Calculated properties

- PbHg3S4 (I-42m): MACE-MPA-0 (machine-learned potential) (remark: without LO-TO splitting) highest optical phonon frequency at Γ 232 cm^-1
- AuSbAs2 (I-42d, tetragonal): PBEsol lowest ω_opt(Γ) (< 0 if imaginary) 26.32 cm^-1
- V4Ni (C2/m, monoclinic), biaxial ε∥ = +1.5%, (001) plane: MS-B86bl calculated Eg 0.00 eV
- Rb3KI8 (Cm, monoclinic): PBEsol D_calc 3.764 g/cc, ⟨dNN⟩ 3.243 Å, a-axis lattice constant 20.49 Å, lattice parameter b 6.666 Å, unit-cell edge length c 9.462 Å, angle between the a and c axes of the conventional cell 116.5 degrees
- Sn4S7Te (R3m, rhombohedral): r2SCAN+SOC direction-averaged hole mass mh (harmonic mean) 0.616 mₑ
- AuScTe2 (I-42d, tetragonal): HSE06 calculated Eg 1.74 eV
- TaMoS3Te (P3m1, trigonal), biaxial ε∥ = -1%, (0001) plane: OFR2 (remark: doubtful: the run may have ended in a false, metastable or unconverged electronic or spin state) magnetization M 0.00 μ_B/atom
- NbTiGe (I4/mmm, tetragonal), at the lattice parameters of HfTiGe: SevenNet-l3i5 (machine-learned potential) lowest ω_opt(Γ) (< 0 if imaginary) 86.41 cm^-1
- SnPbSi2O8 (Cmmm, orthorhombic): LDA direction-averaged hole mass mh (harmonic mean) 1.427 mₑ
- Mg3HgS4 (Cmmm, orthorhombic): GW (G0W0 from PBEsol) calculated minimum direct energy gap 1.041 eV
- BaSrAl4O8 (P1, triclinic): DD-RSH-CAM calculated Eg 8.21 eV
- Pd2AgS3 (P-3m1, trigonal): HSE06 a-axis lattice constant 6.985 Å, unit-cell edge length c 5.309 Å, D_calc 6.173 g/cc, ⟨dNN⟩ 2.409 Å, mean separation ⟨d⟩ between palladium and its 4 closest neighbors 2.340 Å
- Ag3Al2GaSe6 (P31m, trigonal): rev-vdW-DF2 me* 0.06 mₑ
- Zn4Sb2IBr (I-4): HLE17 me* 0.15 mₑ
- Sc4OSe3 (Cmmm): r2SCAN volume per atom 18.1 Å³/atom
- CdHgZn2S4 (R3m): HSE06 calculated minimum direct energy gap 1.655 eV